First-principles data

SrPdSb (P63/mmc) / PET-OMAD-S (machine-learned potential) / G_VRH: 19.68 GPa / polycrystalline Young's modulus (Hill): 52.95 GPa / single-crystal elastic constant C11: 112.8 GPa / single-crystal elastic constant C12: 85.56 GPa / single-crystal elastic constant C13: 30.29 GPa / single-crystal elastic constant C33: 57.82 GPa
rock salt ZnO (Fm-3m), +0.5% [001] uniaxial strain / LDA / E_strained − E_unstrained: 0.113 meV atom⁻¹ / σ_uniaxial (tensile > 0): 0.771 GPa
Sr2SnO4 (Cmce) / SevenNet-0 (machine-learned potential) / formation energy from the elements: -2.43 eV atom⁻¹
FrRb2TaO4 (I-42m), -2% isotropic strain within the (001) plane / r²SCAN / volume: 23.8 Å3/atom
LaCuOTe (P4/nmm) / HSE / frequency of the lowest Γ-point optical mode (negative values denote imaginary frequencies): 46.65 1/cm
RuMnTe4 (P2/m) / r2SCAN+rVV10 / crystal density: 7.386 g/cm³ / average nearest-neighbor distance: 2.659 Å / cell parameter a: 5.820 Å / lattice parameter b: 3.895 Å / lattice parameter c: 6.610 Å / lattice parameter β (conventional cell): 90.54 °
Mg2ZrO4 (C2/m) / r²SCAN / vt (polycrystal): 4.114 km/s / Debye temperature ΘD from the average sound velocity: 584.1 K
Ga4B2As5Sb (P3m1) / PET-MAD-S 1.6 (machine-learned potential) / G_VRH: 53.87 GPa / polycrystalline Young's modulus (Hill): 131.2 GPa / single-crystal elastic constant C11: 150.4 GPa / single-crystal elastic constant C12: 46.18 GPa / single-crystal elastic constant C13: 27.51 GPa / single-crystal elastic constant C33: 194.3 GPa